Calculated properties

- orthorhombic PtSiS (#29): HSE06 magnetization M 0.00 μB per atom
- orthorhombic Ca$_{3}$Sn$_{2}$O$_{7}$ (#36): HSE06 magnetization M 0.00 μB per atom